Computed values

We ran r²SCAN on P6_3mc GaN with a substitutional Se_N concentration of 9.2×10²⁰ cm⁻³ (2.08% of N sites) (periodic array of neutral dopants, at the undoped r2SCAN lattice, no spin-orbit coupling) (remark: the same calculation in HSE06 missed its lab check) and found that its calculated ΔE$_g$ (undoped host, same electron density, jellium background) is -0.017 eV, its absorption-edge blueshift for the pristine host with as many added electrons and a uniform compensating background is 1.316 eV, its optical effective mass for the same electron doping modelled by a uniform neutralising background instead of dopants is 0.419 m0 and its bare plasma energy of the jellium-doped host at the same electron density is 1.73 eV. We ran r²SCAN on Si (Fd-3m) with B on 1.56% of the Si sites (7.7×10²⁰ cm⁻³) (periodic array of neutral dopants, at the undoped r2SCAN lattice, no spin-orbit coupling) (remark: the same calculation in HSE06 missed its lab check) and found that its calculated bandgap shift of the undoped host with the same number of holes and a uniform compensating background is 0.016 eV, its optical effective mass of the undoped host with the same number of holes in a jellium background is 0.366 m0 and its unscreened plasma frequency ħω_p (undoped host, same hole density, compensating jellium) is 1.71 eV. We ran r²SCAN on arsenic-doped 4H-SiC (P6_3mc) containing 1.3×10²¹ cm⁻³ of substitutional As_C (2.78% of that sublattice) (periodic array of neutral dopants, site beside 4 Si (hexagonal), at the undoped r2SCAN lattice, site symmetry 3m, no spin-orbit coupling) (remark: the same calculation in HSE06 missed its lab check; another form is close in energy, and other methods may prefer it) and found that its calculated ΔE$_g$ (undoped host, same electron density, jellium background) is -0.012 eV, its optical effective mass for the same electron doping modelled by a uniform neutralising background instead of dopants is 0.443 m0 and its bare plasma energy of the jellium-doped host at the same electron density is 2.05 eV. We ran TASK on r²SCAN geometries on Si$_3$Ge (space group P-4m2) in which Sb replaces 0.694% of the Si atoms (2.5×10²⁰ cm⁻³) (ordered alloy, periodic array of neutral dopants, site beside 2 Si and 2 Ge, at the undoped r2SCAN lattice, site symmetry mm2, no spin-orbit coupling) (remark: the same calculation in HSE06 missed its lab check; another form is close in energy, and other methods may prefer it) and found that its calculated ΔE$_g$ (undoped host, same electron density, jellium background) is -0.010 eV. We ran LAK on r²SCAN geometries on SiGe:Bi (F-43m, [Bi] = 1.5×10²¹ cm⁻³, 6.25% of the Si sublattice) (ordered alloy, periodic array of neutral dopants, at the undoped r2SCAN lattice, no spin-orbit coupling) (remark: the same calculation in HSE06 missed its lab check) and found that its calculated ΔE$_g$ (undoped host, same electron density, jellium background) is -0.008 eV. We ran TASK on r²SCAN geometries on bulk GaAs (F-43m) in which 3.12% of the gallium sites are occupied by magnesium (impurity density 6.9×10²⁰ cm⁻³) (periodic array of neutral dopants, at the undoped r2SCAN lattice, no spin-orbit coupling) (remark: the same calculation in HSE06 missed its lab check) and found that its calculated bandgap shift of the undoped host with the same number of holes and a uniform compensating background is 0.009 eV, its increase in the optical gap ΔE$_g$,opt (undoped host, equal hole density in jellium) is 0.429 eV, its optical effective mass of the undoped host with the same number of holes in a jellium background is 0.402 m0 and its unscreened plasma frequency ħω_p (undoped host, same hole density, compensating jellium) is 1.54 eV. We ran r²SCAN on P6_3mc GaN with a substitutional O_N concentration of 6.1×10²⁰ cm⁻³ (1.39% of N sites) (periodic array of neutral dopants, at the undoped r2SCAN lattice, no spin-orbit coupling) (remark: the same calculation in HSE06 missed its lab check) and found that its calculated ΔE$_g$ (undoped host, same electron density, jellium background) is -0.012 eV, its absorption-edge blueshift for the pristine host with as many added electrons and a uniform compensating background is 1.079 eV, its optical effective mass for the same electron doping modelled by a uniform neutralising background instead of dopants is 0.370 m0 and its bare plasma energy of the jellium-doped host at the same electron density is 1.51 eV. When heavily zirconium-doped ZnO (P63mc, 6.25% of the zinc replaced, 2.6×10²¹ dopant atoms/cm³) (periodic array of neutral dopants, at the undoped r2SCAN lattice, no spin-orbit coupling) is calculated with TASK on r²SCAN geometries (remark: the same calculation in HSE06 missed its lab check), the calculated ΔE$_g$ (undoped host, same electron density, jellium background) is -0.279 eV, the absorption-edge blueshift for the pristine host with as many added electrons and a uniform compensating background is 2.518 eV, the optical effective mass for the same electron doping modelled by a uniform neutralising background instead of dopants is 0.665 m0 and the bare plasma energy of the jellium-doped host at the same electron density is 3.31 eV. We ran r²SCAN on P6_3mc ZnO with a substitutional Ga_Zn concentration of 8.8×10²⁰ cm⁻³ (2.08% of Zn sites) (periodic array of neutral dopants, at the undoped r2SCAN lattice, no spin-orbit coupling) (remark: the same calculation in HSE06 missed its lab check) and found that its calculated ΔE$_g$ (undoped host, same electron density, jellium background) is -0.018 eV, its absorption-edge blueshift for the pristine host with as many added electrons and a uniform compensating background is 1.162 eV, its optical effective mass for the same electron doping modelled by a uniform neutralising background instead of dopants is 0.437 m0 and its bare plasma energy of the jellium-doped host at the same electron density is 1.67 eV. When InAs (F-43m) with Ge on 6.25% of the As sites (1.1×10²¹ cm⁻³) (periodic array of neutral dopants, at the undoped r2SCAN+rVV10 lattice, no spin-orbit coupling) is calculated with TASK on r²SCAN geometries (remark: the same calculation in HSE06 missed its lab check), the calculated bandgap shift of the undoped host with the same number of holes and a uniform compensating background is 0.024 eV, the increase in the optical gap ΔE$_g$,opt (undoped host, equal hole density in jellium) is 0.596 eV, the optical effective mass of the undoped host with the same number of holes in a jellium background is 0.490 m0 and the unscreened plasma frequency ħω_p (undoped host, same hole density, compensating jellium) is 1.77 eV. When heavily Sn-doped In$_2$O$_3$ (Ia-3) with 1.56% substitution on the In sublattice (4.8×10²⁰ cm⁻³) (periodic array of neutral dopants, site beside 6 O, at the undoped r2SCAN lattice, site symmetry -3, no spin-orbit coupling) is calculated with TASK on r²SCAN geometries (remark: the same calculation in HSE06 missed its lab check; another form is close in energy, and other methods may prefer it), the calculated ΔE$_g$ (undoped host, same electron density, jellium background) is -0.025 eV, the absorption-edge blueshift for the pristine host with as many added electrons and a uniform compensating background is 0.746 eV, the optical effective mass for the same electron doping modelled by a uniform neutralising background instead of dopants is 0.344 m0 and the bare plasma energy of the jellium-doped host at the same electron density is 1.38 eV. We ran LAK on r²SCAN geometries on SnO$_2$ (tetragonal, P42/mnm) with 2.08% Ta occupancy of the Sn site (5.7×10²⁰ cm⁻³) (periodic array of neutral dopants, at the undoped r2SCAN lattice, no spin-orbit coupling) (remark: the same calculation in HSE06 missed its lab check) and found that its calculated ΔE$_g$ (undoped host, same electron density, jellium background) is -0.001 eV, its absorption-edge blueshift for the pristine host with as many added electrons and a uniform compensating background is 0.991 eV, its optical effective mass for the same electron doping modelled by a uniform neutralising background instead of dopants is 0.350 m0 and its bare plasma energy of the jellium-doped host at the same electron density is 1.50 eV. We ran TASK on r²SCAN geometries on heavily doped InGaZnO$_4$ (R3m) in which 3.1×10²¹ tantalum atoms per cm³ replace 25% of the gallium atoms (crystal with Ga and Zn in separate layers, periodic array of neutral dopants, at the undoped r2SCAN lattice, no spin-orbit coupling) (remark: the same calculation in HSE06 missed its lab check) and found that its calculated ΔE$_g$ (undoped host, same electron density, jellium background) is -0.074 eV, its absorption-edge blueshift for the pristine host with as many added electrons and a uniform compensating background is 1.866 eV, its optical effective mass for the same electron doping modelled by a uniform neutralising background instead of dopants is 0.649 m0 and its bare plasma energy of the jellium-doped host at the same electron density is 2.55 eV. We ran TASK on r²SCAN geometries on bulk InAs (F-43m) in which 3.12% of the indium sites are occupied by silicon (impurity density 5.6×10²⁰ cm⁻³) (periodic array of neutral dopants, at the undoped r2SCAN+rVV10 lattice, no spin-orbit coupling) (remark: the same calculation in HSE06 missed its lab check) and found that its calculated ΔE$_g$ (undoped host, same electron density, jellium background) is -0.019 eV. We ran r²SCAN on phosphorus-doped 3C-SiC (F-43m) with [P_C] = 7.6×10²⁰ cm⁻³ (1.56% of that sublattice) (periodic array of neutral dopants, at the undoped r2SCAN lattice, no spin-orbit coupling) (remark: the same calculation in HSE06 missed its lab check) and found that its calculated ΔE$_g$ (undoped host, same electron density, jellium background) is -0.006 eV, its optical effective mass for the same electron doping modelled by a uniform neutralising background instead of dopants is 0.343 m0 and its bare plasma energy of the jellium-doped host at the same electron density is 1.74 eV. When bulk SiGe (F-43m) in which 0.926% of the silicon sites are occupied by phosphorus (impurity density 2.2×10²⁰ cm⁻³) (ordered alloy, periodic array of neutral dopants, at the undoped r2SCAN lattice, no spin-orbit coupling) is calculated with r²SCAN (remark: the same calculation in HSE06 missed its lab check), the calculated ΔE$_g$ (undoped host, same electron density, jellium background) is -0.002 eV, the optical effective mass for the same electron doping modelled by a uniform neutralising background instead of dopants is 0.315 m0 and the bare plasma energy of the jellium-doped host at the same electron density is 0.974 eV. We ran TASK on r²SCAN geometries on InGaZnO$_4$:Zr (R3m) at a doping concentration of 7.7×10²⁰ cm⁻³ (6.25% of In replaced) (crystal with Ga and Zn in separate layers, periodic array of neutral dopants, at the undoped r2SCAN lattice, no spin-orbit coupling) (remark: the same calculation in HSE06 missed its lab check) and found that its calculated ΔE$_g$ (undoped host, same electron density, jellium background) is -0.023 eV, its absorption-edge blueshift for the pristine host with as many added electrons and a uniform compensating background is 0.906 eV, its optical effective mass for the same electron doping modelled by a uniform neutralising background instead of dopants is 0.399 m0 and its bare plasma energy of the jellium-doped host at the same electron density is 1.63 eV. We ran LAK on r²SCAN geometries on bulk SiGe (F-43m) in which 1.56% of the silicon sites are occupied by antimony (impurity density 3.7×10²⁰ cm⁻³) (ordered alloy, periodic array of neutral dopants, at the undoped r2SCAN lattice, no spin-orbit coupling) (remark: the same calculation in HSE06 missed its lab check) and found that its calculated ΔE$_g$ (undoped host, same electron density, jellium background) is -0.001 eV, its optical effective mass for the same electron doping modelled by a uniform neutralising background instead of dopants is 0.338 m0 and its bare plasma energy of the jellium-doped host at the same electron density is 1.22 eV. When β-Ga2O3 (C2/m) with Sn on 4.17% of the Ga sites (1.6×10²¹ cm⁻³) (periodic array of neutral dopants, site beside 6 O, at the undoped r2SCAN lattice, site symmetry m, no spin-orbit coupling) is calculated with LAK on r²SCAN geometries (remark: the same calculation in HSE06 missed its lab check), the calculated ΔE$_g$ (undoped host, same electron density, jellium background) is -0.009 eV, the absorption-edge blueshift for the pristine host with as many added electrons and a uniform compensating background is 1.345 eV, the optical effective mass for the same electron doping modelled by a uniform neutralising background instead of dopants is 0.482 m0 and the bare plasma energy of the jellium-doped host at the same electron density is 2.13 eV. When Ge (Fd-3m) doped with 1.56 at.% substitutional Bi (6.8×10²⁰ cm⁻³) (periodic array of neutral dopants, at the undoped r2SCAN lattice, no spin-orbit coupling, conduction band edge taken at L) is calculated with TASK on r²SCAN geometries (remark: the same calculation in HSE06 missed its lab check; the band edge that is followed isn't the host's outermost in this method), the calculated ΔE$_g$ (undoped host, same electron density, jellium background) is -0.012 eV. We ran r²SCAN on heavily magnesium-doped GaN (P63mc, 2.78% of the gallium replaced, 1.2×10²¹ dopant atoms/cm³) (periodic array of neutral dopants, at the undoped r2SCAN lattice, no spin-orbit coupling) (remark: the same calculation in HSE06 missed its lab check) and found that its calculated bandgap shift of the undoped host with the same number of holes and a uniform compensating background is 0.029 eV, its increase in the optical gap ΔE$_g$,opt (undoped host, equal hole density in jellium) is 0.312 eV, its optical effective mass of the undoped host with the same number of holes in a jellium background is 1.46 m0 and its unscreened plasma frequency ħω_p (undoped host, same hole density, compensating jellium) is 1.07 eV. When P6_3mc GaN with a substitutional Sn_Ga concentration of 9.2×10²⁰ cm⁻³ (2.08% of Ga sites) (periodic array of neutral dopants, at the undoped r2SCAN lattice, no spin-orbit coupling) is calculated with r²SCAN (remark: the same calculation in HSE06 missed its lab check), the calculated ΔE$_g$ (undoped host, same electron density, jellium background) is -0.017 eV, the absorption-edge blueshift for the pristine host with as many added electrons and a uniform compensating background is 1.316 eV, the optical effective mass for the same electron doping modelled by a uniform neutralising background instead of dopants is 0.419 m0 and the bare plasma energy of the jellium-doped host at the same electron density is 1.73 eV. When hexagonal 2H-MoS$_2$ (P63/mmc) with S sites 2.08% occupied by P (7.7×10²⁰ dopants/cm³) (bulk layered crystal, periodic array of neutral dopants, at the undoped r2SCAN+rVV10 lattice, no spin-orbit coupling) is calculated with TASK on r²SCAN+rVV10 geometries (remark: the same calculation in HSE06 missed its lab check; the band edge that is followed isn't the host's outermost in this method), the calculated bandgap shift of the undoped host with the same number of holes and a uniform compensating background is 0.007 eV. We ran TASK on r²SCAN+rVV10 geometries on hexagonal 2H-MoS$_2$ (P63/mmc) with Mo sites 2% occupied by Ta (3.7×10²⁰ dopants/cm³) (bulk layered crystal, periodic array of neutral dopants, at the undoped r2SCAN+rVV10 lattice, no spin-orbit coupling) (remark: the same calculation in HSE06 missed its lab check; the band edge that is followed isn't the host's outermost in this method) and found that its calculated bandgap shift of the undoped host with the same number of holes and a uniform compensating background is 0.003 eV.